Computed values

* NiSi (nickel monosilicide) (space group Pnma), free-standing (100) slab, 0.77 nm thick,, 12 atomic layers, Si termination top and bottom, bulk-truncated d$_{12}$(Si–Ni) = 0.87 Å, ordered F adatoms (5.4 nm⁻²) on the top face only: RPBE on rescaled r2SCAN geometries (remark: not checked against measurements) adsorption energy per F atom (against ½ F2, negative if bound, without zero-point energy) -3.99 eV
* CoSi2 (space group Fm-3m), free-standing 1.84 nm thick (111) film, 18 atomic layers, both faces Si-terminated and cut 0.77 Å above the next Co layer, with 8.2 F atoms/nm² adsorbed in an ordered layer on the top face: PBEsol on rescaled r2SCAN geometries (remark: not checked against measurements; partly reconstructed from the ideal cut) adsorption energy per F atom (against ½ F2, negative if bound, without zero-point energy) -4.03 eV
* Al (aluminium) (space group Fm$\bar{3}$m), free-standing (111) slab, 0.69 nm thick,, slab of 3 atomic layers, ordered F adlayer (7.3 atoms/nm²) on the top surface: RPBE on rescaled r2SCAN geometries (remark: not checked against measurements; partly reconstructed from the ideal cut) adsorption energy per F atom (against ½ F2, negative if bound, without zero-point energy) -3.84 eV
* Al$_{3}$Sc (scandium trialuminide) (space group Pm$\bar{3}$m), free-standing (100) slab, 1.02 nm thick,, 5-atomic-layer slab, Al termination on both surfaces, ordered F overlayer adsorbed on the upper one at a coverage of 6 atoms/nm²: RPBE on rescaled r2SCAN geometries (remark: not checked against measurements) adsorption energy per F atom (against ½ F2, negative if bound, without zero-point energy) -3.97 eV
* MoSi$_{2}$ (moly disilicide) (space group I4/mmm), free-standing (001) slab, 1.17 nm thick,, 9 atomic layers, Si termination top and bottom, bulk-truncated d$_{12}$(Si–Mo) = 1.29 Å, ordered F adatoms (9.7 nm⁻²) on the top face only: DFT (r2SCAN) (remark: not checked against measurements) adsorption energy per F atom (against ½ F2, negative if bound, without zero-point energy) -4.54 eV